Simulation summary

Within r²SCAN+U, CaBiFeO4 in Pc, monoclinic is found to have a crystal density of 6.13 g/cm3 and an energy above the convex hull of competing phases of 62 meV per atom.
Ag4P3 in P1, triclinic was studied in r²SCAN+rVV10, where its crystal density equals 6.92 g/cm3, its energy above the convex hull of competing phases equals 34 meV per atom, its E_coh equals 3.32 eV per atom and its N(E_F) equals 0.13 per eV per atom.
Within r²SCAN+rVV10, FeGeS2 in Pbcm, orthorhombic is found to have a crystal density of 4.39 g/cm3, an energy above the convex hull of competing phases of 301 meV per atom, an E_coh of 3.92 eV per atom and a N(E_F) of 0.52 per eV per atom.
Within r²SCAN+rVV10, RuNb2O7 in C2221, orthorhombic is found to have a crystal density of 5.79 g/cm3, an energy above the convex hull of competing phases of 53 meV per atom and an E_coh of 6.39 eV per atom.
Within r²SCAN+U, spinel CoFe2O4 is found to have a crystal density of 5.16 g/cm3 and an energy above the convex hull of competing phases of 11 meV per atom. Experimentally, it has a density of 5.29 g/cm³ (spinel, X-ray density).
Within r²SCAN+U+rVV10, PbTiO2 in I-4m2, tetragonal is found to have a crystal density of 6.46 g/cm3, an energy above the convex hull of competing phases of 378 meV per atom and a N(E_F) of 0.35 per eV per atom.
ZnSnS in Pmm2, orthorhombic was studied in r²SCAN+rVV10, where its crystal density equals 5.50 g/cm3, its energy above the convex hull of competing phases equals 82 meV per atom, its E_coh equals 3.31 eV per atom and its N(E_F) equals 0.18 per eV per atom.
Y7B in R-3m, rhombohedral was studied in r²SCAN, where its crystal density equals 4.26 g/cm3, its energy above the convex hull of competing phases equals 149 meV per atom, its E_coh equals 4.35 eV per atom and its N(E_F) equals 0.84 per eV per atom.
MoBr3 in P-62m, hexagonal was studied in r²SCAN+rVV10, where its crystal density equals 4.86 g/cm3 and its E_coh equals 3.38 eV per atom. In the lab, MoBr3 (phase not stated) shows a density of 4.89 g/cm³.
FeCo8Ir3B4 in Pm, monoclinic was studied in r²SCAN, where its crystal density equals 11.81 g/cm3, its energy above the convex hull of competing phases equals 33 meV per atom, its E_coh equals 5.68 eV per atom and its N(E_F) equals 0.64 per eV per atom.
Au2RuMoO6 in C2, monoclinic was studied in r²SCAN, where its crystal density equals 7.68 g/cm3, its energy above the convex hull of competing phases equals 164 meV per atom and its E_coh equals 4.63 eV per atom.
Mg3Ti3O8 in C2/m, monoclinic was studied in r²SCAN+U, where its crystal density equals 3.85 g/cm3 and its energy above the convex hull of competing phases equals 147 meV per atom.